{"formula": "(110) 3C-Ag surface", "case": "film thickness 5.7 Å", "xc": "rev-vdW-DF2", "N(EF) [states/eV per atom]": 0.321}
{"formula": "ReW₂", "sg": "Fmmm, orthorhombic", "xc": "DFT-PBEsol", "N(EF) [states/eV per atom]": 0.753, "mean Fermi speed [10⁵ m/s]": 7.025}
{"formula": "Al₂Ti", "case": "slab cut parallel to the (001) plane, roughly 12 Å in thickness, outermost Al sites occupied by Pt", "xc": "WC", "N(EF) [states/eV per atom]": 0.659}
{"formula": "(010) Ti₂ZrN₃ surface", "sg": "Immm, orthorhombic", "case": "film thickness 8.8 Å", "xc": "DFT-r2SCAN", "N(EF) [states/eV per atom]": 0.428}
{"formula": "PbSiGe₂", "sg": "P3m1, trigonal", "xc": "DFT-PBE", "N(EF) [states/eV per atom]": 0.123}
{"formula": "(110) B2 ScMg surface", "sg": "Pm3̄m, cubic", "case": "film thickness 12.6 Å", "xc": "RPBE", "N(EF) [states/eV per atom]": 1.318}
{"formula": "TiSnS2Se2", "sg": "Cm", "case": "sheet, 1 layer", "xc": "PBE+D3(BJ)", "N(EF) [states/eV per atom]": 0.192}
{"formula": "fcc Ni", "xc": "DFT-PBEsol", "N(EF) [states/eV per atom]": 1.617, "mean Fermi speed [10⁵ m/s]": 3.009, "spin polarization near the Fermi level [%]": -79.77, "largest atomic spin magnetic moment [μ_B]": 0.695, "expt.": "ordered moment 0.6 μB (fcc, for Ni, 0 K, neutron diffraction)"}
{"formula": "(010) CuCoV surface", "sg": "Imm2, orthorhombic", "case": "film thickness 7.0 Å", "xc": "r2SCAN+rVV10", "N(EF) [states/eV per atom]": 1.227}
{"formula": "(110) B2 FeCo surface", "sg": "Pm3̄m, cubic", "case": "film thickness 16.1 Å", "xc": "PW91", "N(EF) [states/eV per atom]": 0.612, "spin polarization near the Fermi level [%]": -50.78, "largest atomic spin magnetic moment [μ_B]": 2.891}
{"formula": "(110) C11b MoSi₂ surface", "case": "film thickness 13.5 Å", "xc": "DFT-r2SCAN", "N(EF) [states/eV per atom]": 0.265}
{"formula": "(110) AlGaMn₂ surface", "sg": "Pmmm, orthorhombic", "case": "film thickness 10.9 Å", "xc": "DFT-r2SCAN", "remark": "doubtful", "N(EF) [states/eV per atom]": 0.615, "spin polarization near the Fermi level [%]": -26.95}
{"formula": "AgSe", "sg": "C2/c", "case": "(010) surface, 4.1 Å film", "xc": "DFT (LDA)", "N(EF) [states/eV per atom]": 1.053}
{"formula": "(010) CuW surface", "sg": "Cmme, orthorhombic", "case": "film thickness 8.2 Å", "xc": "DFT-PBEsol", "remark": "doubtful", "N(EF) [states/eV per atom]": 0.679}
{"formula": "MgTiAgTl", "sg": "F-43m", "case": "(110) surface, 9.6 Å film", "xc": "DFT-r2SCAN", "remark": "doubtful", "N(EF) [states/eV per atom]": 0.679}
{"formula": "AlCu₄", "sg": "R3̄m, rhombohedral", "xc": "WC", "remark": "doubtful", "N(EF) [states/eV per atom]": 0.300}
{"formula": "Ca2InN", "sg": "Cmcm", "xc": "DFT-r2SCAN", "remark": "doubtful", "N(EF) [states/eV per atom]": 0.261}
{"formula": "(110) fcc Co surface", "case": "film thickness 10.0 Å", "xc": "DFT-PBE", "N(EF) [states/eV per atom]": 1.120, "spin polarization near the Fermi level [%]": -74.07, "largest atomic spin magnetic moment [μ_B]": 1.881}
{"formula": "NbSiC₂", "case": "slab cut parallel to the (112̄0) plane, film thickness ~8 Å", "xc": "DFT-PBEsol", "N(EF) [states/eV per atom]": 0.260}
{"formula": "(100) NbTa₅ surface", "sg": "P2/m, monoclinic", "case": "film thickness 5.7 Å", "xc": "DFT-PBE", "remark": "doubtful", "N(EF) [states/eV per atom]": 1.111}
{"formula": "austenite (Fe)", "case": "(001) surface plane, film thickness 14.0 Å", "xc": "revPBE", "remark": "not the ground state", "N(EF) [states/eV per atom]": 1.017, "spin polarization near the Fermi level [%]": -44.89, "largest atomic spin magnetic moment [μ_B]": 2.748}
{"formula": "SnPb₂Hg", "sg": "Cm, monoclinic", "xc": "DFT-PBE", "N(EF) [states/eV per atom]": 0.495, "mean Fermi speed [10⁵ m/s]": 10.38}
{"formula": "Nb₂Zr", "sg": "Fmmm, orthorhombic", "xc": "r2SCAN+SOC", "N(EF) [states/eV per atom]": 1.521, "mean Fermi speed [10⁵ m/s]": 4.140}
{"formula": "YCl", "sg": "R-3m", "case": "sheet, 1 layer", "xc": "PBE+D3(BJ)", "N(EF) [states/eV per atom]": 2.038}